Calculated properties

cubic BaSnF6 in Fm-3m / PET-MAD-S 1.6+D3(BJ) (machine-learned potential) / mean atomic volume: 23.8 Å³/atom